bare m-HfO2(001) + 8.5 HCl(ads)/nm² in a rearranged geometry, reaction HCl(g) → HCl(surface, split or whole), in-plane supercell area: 1.05 nm2 by rev-vdW-DF2//r2SCAN+rVV10 (remark: not checked against measurements; a rebuilt layer, which a real surface needn't reach) -> mean reaction energy (from zero up to this coverage) -1.26 eV, mean reaction energy (from 5.7 per nm² up to this coverage) -0.75 eV
initially bare Cu(100), after adsorbing 3.9 Br per nm², reaction HBr(g) → Br(surface) + 1/2 H2(g), 1.01 nm² cell by rev-vdW-DF2//r2SCAN+rVV10 (remark: r2SCAN+rVV10 missed its lab check) -> mean reaction energy (from zero up to this coverage) -1.57 eV